DFT results

1. AuCu3-type In₃Y (Pm3̄m, #221), under biaxial strain of -1.5% in the (001) plane: PBE density of states within about 0.2 eV of the Fermi level 0.452 states/eV per atom, energy relative to the unstrained cell 6.335 meV/atom, mean in-plane stress, positive in tension -1.823 GPa
2. hcp yttrium: PBEsol density of states within about 0.2 eV of the Fermi level 1.947 states/eV per atom, mean Fermi velocity 2.589 10⁵ m/s, Drude plasma energy (mean over directions) 4.121 eV, Drude plasma energy (in the basal plane) 3.478 eV, Drude plasma energy (along c) 5.173 eV, resistivity times mean free path, ρλ (mean over directions) 9.939 10⁻¹⁶ Ω m²
3. ditungsten nitride (I4₁/amd, #141), in the Ti₂N lattice: PBEsol density of states within about 0.2 eV of the Fermi level 0.722 states/eV per atom, Drude plasma energy (mean over directions) 5.921 eV, Drude plasma energy (in the basal plane) 5.692 eV, Drude plasma energy (along c) 6.355 eV, resistivity times mean free path, ρλ (mean over directions) 7.074 10⁻¹⁶ Ω m², resistivity times mean free path, ρλ (in the basal plane) 7.327 10⁻¹⁶ Ω m²
4. AuY (Pm3̄m, #221), in the YCu lattice: AM05 density of states within about 0.2 eV of the Fermi level 0.620 states/eV per atom, mean Fermi velocity 6.371 10⁵ m/s